crystal & symmetry & method & volume per atom [Å3/atom] \\
\hline
Na3Ag3As2 & R-3m & HSE06 & 24 \\
DyPt3Si2 & C2/m & r²SCAN & 17 \\
Ba3GaSe5 & C2/m & r2SCAN+rVV10 & 31 \\
CuMnS2 & C2/m & r²SCAN & 16 \\
Ag31Cu(SO4)8Te8 & R3 & r²SCAN & 17 \\
CaAg3HfTa3O12 & R3c & r²SCAN & 12 \\
ThFe2SiC & Cmcm & r²SCAN & 15 \\
LuPaO4 & I41/amd & r²SCAN & 13 \\
Mg8Hg7TcTe16 & R3m & r2SCAN+rVV10 & 34 \\
NaCo2Si4 & R-3m & r²SCAN & 16 \\
LaIr2Ge2 & I4/mmm & r²SCAN & 19 \\
Sc2ZrRu2Ag2 & I4/mmm & r²SCAN & 18 \\